Computed values

crystal; space group; case; method; remark; result
Li₂HgHF₆; C2/m, no. 12; neutral V_Li, 30-atom cell, from the pure elements; DFT (LDA); doubtful: it includes the strain energy of another functional's geometry; formation energy 7.03 eV
Y₃GeTe₂; C2/m, no. 12; (010) surface plane, 6.3 Å film; DFT-r2SCAN; -; "mean distance to the nearest neighbour 2.946 Å; distance between the film's outermost nuclei 4.368 Å; shortest distance between two atoms 2.846 Å"